HSE06@PBE run on alpha-cesium chloride [#221], (110) surface plane, 23.0 Å film finished: ionization potential = 6.44 eV [observed: CsCl (Pm-3m): ionisation energy 7.71 eV (photoelectric threshold)]
DFT-r2SCAN run on ThCl4 [I41/amd], (110) surface, 14.9 Å film finished: ionization potential = 8.54 eV
DFT-r2SCAN run on SrMgSe₂ [#123], (110) surface plane, 8.9 Å film finished: ionization potential = 4.70 eV
PBE0@PBE run on AgPS3 [C2/m], (110) surface, 22.6 Å film finished: ionization potential = 6.83 eV
HSEsol run on ordered Mg₀.₄Zn₀.₆S [#160], (112̄0) surface plane, 7.7 Å film finished: ionization potential = 6.93 eV
DFT (LDA) run on indium antimonide, (110)-oriented slab, about 11 Å thick, with P for the outermost Sb finished: ionization potential = 4.92 eV
r²SCAN+D3(BJ) run on InGa3Se4 [Cm], sheet, 1 layer (remark: doubtful) finished: ionization potential = 6.16 eV
DFT (LDA) run on AlB3P2As2 [R3m], (11-20) surface, 3.4 Å film finished: ionization potential = 5.77 eV
DFT-PBEsol run on calcium fluoride [#225], (111) surface plane, 12.5 Å film finished: ionization potential = 8.10 eV [observed: CaF2 (Fm-3m): ionisation energy 11.96 eV (printed as work function, counted from valence band top)]
HSE03 run on bismuth telluride [#166], 2D form, 1 layer finished: ionization potential = 5.66 eV [observed: Bi2Te3 (R-3m): ionisation energy 5.3 eV (photoemission threshold)]
DFT-PBEsol run on α-quartz SiO2 [P3121], (0001) surface, 5.5 Å film finished: ionization potential = 8.25 eV [observed: SiO2 (amorphous): ionisation energy 9.4 eV]
AM05 run on HgTiN₂ [#156], (112̄0) surface plane, 3.4 Å film finished: ionization potential = 4.16 eV
DFT-PBEsol run on In₄AlN₂Sb₃ [#160], (112̄0) surface plane, 8.3 Å film finished: ionization potential = 4.48 eV
DFT-r2SCAN run on cesium magnesium chloride, (112̄0)-oriented slab, about 7 Å thick (on the ordered crystal's own axes), with I for the outermost Cl finished: ionization potential = 6.25 eV
DFT-PBEsol run on MoWS₂Se₂, 2D form (remark: doubtful) finished: ionization potential = 5.90 eV
HSEsol run on cubic lithium antimonide, (110) surface plane, 18.5 Å film finished: ionization potential = 4.33 eV [observed: Li3Sb (α, Na3As type, P63/mmc): ionisation energy 3.9 eV (photoemissive threshold)]